{"formula": "4H-SiC", "sg": "P6₃mc", "case": "As atom occupying a C lattice site, 4H, hexagonal C site, charge state +1", "xc": "PBEsol", "distance between As and its 3 nearest Si neighbours [Å]": 2.19, "stretching force constant between arsenic and each of its 3 nearest silicon atoms [eV/Å²]": 15.7, "As–Si distance (4th nearest Si atom) [Å]": 2.21, "As–Si stretching force constant for the 4th nearest Si atom [eV/Å²]": 14.3}